Simulation summary

crystal; symmetry; method; effective LO phonon energy ħω_LO [meV]
GeSiON2; Cm; DFT (r2SCAN); 96
zinc indium aluminum selenide (ZnInAlSe4); I-4; r²SCAN+rVV10 and r²SCAN; 30
Sr2BiSbO6; C2/m; DFT (r2SCAN); 56
LaBiSe3; P21/m; r²SCAN+rVV10 and r²SCAN; 21
MgCrO4; Cmcm; DFT (r2SCAN); 69
cadmium rhodium oxide (CdRh2O4); Fd-3m; DFT (r2SCAN); 53
FeSi4As4; P1; DFT (r2SCAN); 45
YHSe; P-6m2; DFT (r2SCAN); 51
lithium calcium silicate; I-42m; DFT (r2SCAN); 72
red lead; Pbam; DFT (r2SCAN); 42
Sr5N2S2; C2/m; r²SCAN+rVV10 and r²SCAN; 40
lithium bismuth palladium oxide (LiBiPd2O4); P4/nmm; DFT (r2SCAN); 34
calcium palladium oxide (Ca2PdO4); Pbam; DFT (r2SCAN); 59
silver metaborate; C2/c; r²SCAN+rVV10 and r²SCAN; 49
copper gallium iodide (CuGaI4); I-4; r²SCAN+rVV10 and r²SCAN; 18
Bi2TeS2; R-3m; r²SCAN+rVV10 and r²SCAN; 22